Calculated properties

gaseous [NbF5]2, name: niobium pentafluoride dimer; binary-encounter-Bethe (BEB) theory on G0W0 levels//ωB97X-D3(BJ) (remark: not checked against measurements); total electron-impact ionization cross section at 500 eV 11.6 Å²; total electron-impact ionization cross section at 1000 eV 7.46 Å²